Calculated properties

- Mo (space group Im-3m), Ti_Mo–Cl_Mo defect pair, 108-site supercell, pair separation 2.40 Å, ideal site separation 2.73 Å, 1 common host neighbor: r²SCAN excess relaxation volume of the pair over the two separated defects combined 0.9 Å³, largest displacement among the host lattice atoms 0.08 Å, Ti Bader charge 1.19 e, shortest Ti-Mo interatomic distance 2.73 Å, distance of the titanium atom from its nominal lattice position 0.03 Å, Cl Bader charge -0.83 e
- A-type La2O3, C atom occupying an O lattice site, net magnetization 1 μB (q = +1), 2 μB (q = 0), metastable geometry for q = +1: HISS (remark: one charge is never the lowest (negative U); a lower electronic state was found; the host also self-traps holes; such values missed their lab check) 0 K emission peak width (FWHM) for capture of a VBM hole by the 0 charge state 0.42 eV
- Si(100)-(2×1), with one H on each dimer atom, etch step F2(g) → F (on a further Si and a further Si) + F (on the site's own Si), with the surface's Si-Si parted (the first reaction of F2 near the Si-Si dimer bond of (*Si)2(*SiH)SiH; biaxially strained by +2%), 1.23 nm² cell: rev-vdW-DF2//r²SCAN+rVV10 (remark: not checked against measurements) reaction energy from separated reactants to product -5.73 eV
- gaseous Mo(OAc)2, name: bis(acetato)molybdenum: G0W0@ωB97X-D3(BJ)//ωB97X-D3(BJ) (remark: not checked against measurements) IE of occupied level 1, numbered from the top with degenerate levels merged 8.2 eV, IE of occupied level 2, numbered from the top with degenerate levels merged 8.3 eV, IE of occupied level 3, numbered from the top with degenerate levels merged 8.7 eV, IE of occupied level 4, numbered from the top with degenerate levels merged 11.0 eV, IE of occupied level 5, numbered from the top with degenerate levels merged 11.4 eV, IE of occupied level 6, numbered from the top with degenerate levels merged 11.8 eV